Simulation summary

YSc4In3N8 (space group Pm, no. 6), (001) in-plane biaxial strain of +2%, no out-of-plane cell relaxation by PBEsol → average nearest-neighbour interatomic distance 2.283 angstrom, shortest center-to-vertex distance in the In coordination polyhedron 2.308 angstrom, distance from indium to the furthest atom in its first coordination sphere 2.458 angstrom
AgP2BiS6, freestanding sheet, constrained to the AgP2BiSe6 lattice by PBE (remark: doubtful: a control may not isolate what it is meant to, or may not be quite as described) → average nearest-neighbour interatomic distance 2.181 angstrom
CaMgNH (space group I-4m2, no. 119), constrained to the CaMgNF lattice by r²SCAN → average nearest-neighbour interatomic distance 2.253 angstrom, mean H-site bond distance (CN = 4) 2.331 angstrom
Ag2CuSn (space group P-6m2, no. 187), constrained to the Pd2CuSn lattice by PBEsol → average nearest-neighbour interatomic distance 2.592 angstrom, mean Ag-site bond distance (CN = 8) 2.648 angstrom
Sn2GeSe6 (space group P-31m), +2.4% biaxial strain in the (0001) plane, other dimensions held by r²SCAN+D3(BJ) → average nearest-neighbour interatomic distance 2.636 angstrom, shortest center-to-vertex distance in the Sn coordination polyhedron 2.732 angstrom, distance from tin to the furthest atom in its first coordination sphere 2.732 angstrom
TiNbO4 (space group Cmmm, no. 65), +3% strain along [001], no Poisson relaxation by PBE → average nearest-neighbour interatomic distance 2.031 angstrom, shortest center-to-vertex distance in the O coordination polyhedron 2.016 angstrom, distance from oxygen to the furthest atom in its first coordination sphere 2.055 angstrom
GaAl2 (space group P-3m1, no. 164), under +4.5% shear between [1-100] and [0001] by PBEsol → average nearest-neighbour interatomic distance 2.838 angstrom, shortest center-to-vertex distance in the Ga coordination polyhedron 2.842 angstrom, distance from gallium to the furthest atom in its first coordination sphere 3.348 angstrom
RhPt2Pd2Au3 (space group P2/m, no. 10), (001) in-plane biaxial strain of -3%, no out-of-plane cell relaxation by PBE → average nearest-neighbour interatomic distance 2.737 angstrom, shortest center-to-vertex distance in the Au coordination polyhedron 2.743 angstrom, distance from gold to the furthest atom in its first coordination sphere 2.885 angstrom
TiGeN2O (space group Cm, no. 8), under +1.5% shear between [001] and [010] by r²SCAN → average nearest-neighbour interatomic distance 1.802 angstrom, shortest center-to-vertex distance in the O coordination polyhedron 1.760 angstrom, distance from oxygen to the furthest atom in its first coordination sphere 1.819 angstrom
Nb3W3C5 (space group Cm), +1.6% biaxial strain in the (001) plane, other dimensions held by r²SCAN → average nearest-neighbour interatomic distance 2.114 angstrom, shortest center-to-vertex distance in the Nb coordination polyhedron 2.080 angstrom, distance from niobium to the furthest atom in its first coordination sphere 2.311 angstrom
Ba3ZrHf2O9 (space group P-3m1), on the lattice of Ba3ZrTi2O9 by PBEsol → average nearest-neighbour interatomic distance 2.189 angstrom, mean Hf-site bond distance (CN = 6) 2.019 angstrom
ordered In1.5Ga0.5O3 (space group R3, no. 146), (0001) in-plane biaxial strain of -3%, no out-of-plane cell relaxation by PBEsol → average nearest-neighbour interatomic distance 2.003 angstrom, shortest center-to-vertex distance in the In coordination polyhedron 2.066 angstrom, distance from indium to the furthest atom in its first coordination sphere 2.229 angstrom
La2NiO4 (space group Fmmm, no. 69), under +6.75% shear between [001] and [110] by r²SCAN → average nearest-neighbour interatomic distance 2.130 angstrom, shortest center-to-vertex distance in the La coordination polyhedron 2.335 angstrom
delafossite CuRhO2 (space group R-3m), +0.75% shear strain between [0001] and [1-100] by PBEsol → average nearest-neighbour interatomic distance 1.879 angstrom, shortest center-to-vertex distance in the O coordination polyhedron 1.827 angstrom, distance from oxygen to the furthest atom in its first coordination sphere 2.035 angstrom
SnSi2O6 (space group C2, no. 5), constrained to the GeSi2O6 lattice by PBE → average nearest-neighbour interatomic distance 1.672 angstrom, mean Sn-site bond distance (CN = 4) 1.941 angstrom
MoReTe4, freestanding sheet by PBE → average nearest-neighbour interatomic distance 2.707 angstrom, z_max − z_min of the atomic positions 4.040 angstrom, lattice parameter a 3.412 angstrom, b-axis lattice constant 6.285 angstrom, mean Te-site bond distance (CN = 3) 2.752 angstrom
GeBi2Te4, freestanding sheet, +1% in-plane uniaxial strain perpendicular to the shortest lattice vector by PBE → average nearest-neighbour interatomic distance 3.042 angstrom, z_max − z_min of the atomic positions 11.31 angstrom, shortest center-to-vertex distance in the Ge coordination polyhedron 2.860 angstrom, distance from germanium to the furthest atom in its first coordination sphere 2.878 angstrom, resulting in-plane strain in the transverse direction -0.263 %
Tl2TeCl6 (space group Fm-3m), +1.5% biaxial strain in the (001) plane, other dimensions held by LDA → average nearest-neighbour interatomic distance 2.723 angstrom, shortest center-to-vertex distance in the Te coordination polyhedron 2.509 angstrom, distance from tellurium to the furthest atom in its first coordination sphere 2.515 angstrom
CdTeMoO6, freestanding sheet, -1.5% in-plane uniaxial strain perpendicular to the shortest lattice vector by r²SCAN → average nearest-neighbour interatomic distance 1.863 angstrom, z_max − z_min of the atomic positions 7.852 angstrom, shortest center-to-vertex distance in the O coordination polyhedron 1.709 angstrom, distance from oxygen to the furthest atom in its first coordination sphere 1.888 angstrom, resulting in-plane strain in the transverse direction 1.243 %
Mg5HgTe6 (space group P3m1), on the lattice of Cd5HgTe6 by LDA → average nearest-neighbour interatomic distance 2.766 angstrom, mean Mg-site bond distance (CN = 4) 2.765 angstrom
InGa7Te3Se5 (space group P3m1, no. 156), under +1.12% shear between [11-20] and [0001] by PBE+D3(BJ) → average nearest-neighbour interatomic distance 2.531 angstrom, shortest center-to-vertex distance in the In coordination polyhedron 2.619 angstrom, distance from indium to the furthest atom in its first coordination sphere 2.635 angstrom
Sr2CuO2I2, freestanding sheet, -1% in-plane biaxial strain by PBE → average nearest-neighbour interatomic distance 2.571 angstrom, z_max − z_min of the atomic positions 6.955 angstrom, shortest center-to-vertex distance in the I coordination polyhedron 3.360 angstrom, distance from iodine to the furthest atom in its first coordination sphere 3.478 angstrom
AlB5As6 (space group Pm), +3% biaxial strain in the (100) plane, other dimensions held by rev-vdW-DF2 → average nearest-neighbour interatomic distance 2.148 angstrom, shortest center-to-vertex distance in the As coordination polyhedron 2.071 angstrom, distance from arsenic to the furthest atom in its first coordination sphere 2.437 angstrom
SiO2 (space group Pna2_1, no. 33), -2.25% strain along [001], no Poisson relaxation by PBE → average nearest-neighbour interatomic distance 1.626 angstrom, shortest center-to-vertex distance in the Si coordination polyhedron 1.626 angstrom, distance from silicon to the furthest atom in its first coordination sphere 1.627 angstrom
W2MoO9 (space group Cmmm), +3% biaxial strain in the (010) plane, other dimensions held by PBEsol → average nearest-neighbour interatomic distance 1.927 angstrom, shortest center-to-vertex distance in the W coordination polyhedron 1.909 angstrom, distance from tungsten to the furthest atom in its first coordination sphere 1.955 angstrom
InAl3B2N6 (space group Cm, no. 8), constrained to the GaAl3B2N6 lattice by rev-vdW-DF2 → average nearest-neighbour interatomic distance 1.642 angstrom, mean In-site bond distance (CN = 4) 2.114 angstrom
ZrMo3S8 (space group Pmm2, no. 25), (010) in-plane biaxial strain of +2.4%, no out-of-plane cell relaxation by PBE+D3(BJ) → average nearest-neighbour interatomic distance 2.440 angstrom, shortest center-to-vertex distance in the Zr coordination polyhedron 2.509 angstrom, distance from zirconium to the furthest atom in its first coordination sphere 2.583 angstrom
ZrNCl, freestanding sheet, +1.5% in-plane uniaxial strain perpendicular to the shortest lattice vector by r²SCAN → average nearest-neighbour interatomic distance 2.342 angstrom, z_max − z_min of the atomic positions 6.205 angstrom, shortest center-to-vertex distance in the Zr coordination polyhedron 2.139 angstrom, distance from zirconium to the furthest atom in its first coordination sphere 2.160 angstrom, resulting in-plane strain in the transverse direction -0.604 %
Ca2ZrTiO6 (space group P4/mmm), on the lattice of Pb2ZrTiO6 by PBEsol → average nearest-neighbour interatomic distance 2.150 angstrom, mean Ca-site bond distance (CN = 12) 2.852 angstrom
SrHf7 (space group Pmm2), +2.25% biaxial strain in the (001) plane, other dimensions held by PBEsol → average nearest-neighbour interatomic distance 3.130 angstrom, shortest center-to-vertex distance in the Hf coordination polyhedron 3.054 angstrom, distance from hafnium to the furthest atom in its first coordination sphere 3.412 angstrom
PtPdAu2 (space group P2/m), +1.5% uniaxial strain along [001], other dimensions held by PBE → average nearest-neighbour interatomic distance 2.866 angstrom, shortest center-to-vertex distance in the Pt coordination polyhedron 2.866 angstrom, distance from platinum to the furthest atom in its first coordination sphere 2.898 angstrom
Ta2MoGa (space group Fm-3m, no. 225), constrained to the Ta2MoHg lattice by PBEsol → average nearest-neighbour interatomic distance 2.833 angstrom, mean Ga-site bond distance (CN = 8) 2.833 angstrom